DFT results

In4Sn2TeS (I-4) (on the lattice of Ga4Sn2TeS) was studied in HSE06, where its calculated smallest direct gap equals 1.063 eV.

Within PBEsol, Hf$_4$O (Pm$\bar{3}$m, No. 221) (remark: without LO-TO splitting) is found to have a highest zone-center phonon of 467 cm-1.

Within TM, B$_2$Mo (Pmmn, No. 59) is found to have a formation energy of -0.38 eV/atom. Experiment gives B2Mo (hexagonal, P6/mmm) a formation enthalpy of -96.2 kJ/mol (298 K).

Within PET-MAD-S 1.6 (machine-learned potential), AlGa$_2$N$_4$Sc (Cmmm, No. 65) (+2% biaxial strain parallel to (010)) is found to have a lowest optical phonon at the zone centre (negative if imaginary) of 126.5 cm⁻¹.

Within HSE06+D3(BJ), dehydroxylated pyrophyllite (Al$_2$O$_{11}$Si$_4$) is found to have a calculated band gap of 6.18 eV.

Sc3BrCl2I6 (Cm) was studied in vdW-DF3-opt2, where its volume equals 40.9 Å³/atom.

ReMoS3Te (P3m1) was studied in r2SCAN+D3(BJ), where its formation energy equals -0.58 eV/atom.

Within r²SCAN, AgBa$_2$Li$_3$Y$_2$ (I4mm, No. 107) is found to have a volume of 31.4 Å³/atom.

Within r²SCAN, Ge$_2$Nb$_3$SiW$_3$ (P$\bar{6}$2m, No. 189) is found to have a density of states within about 0.2 eV of the Fermi level of 0.331 states/eV per atom.

SrHgAsH (P3m1) was studied in PBEsol (remark: doubtful: two programs disagree under PBEsol), where its electron effective mass equals 0.80 m_e.

Within PBEsol, AgCuSi (P-6m2) (remark: without LO-TO splitting) is found to have a highest zone-center phonon of 272 cm-1.

Ga3AlN3As (P3m1) was studied in RPA@r2SCAN, where its formation energy equals -0.39 eV/atom.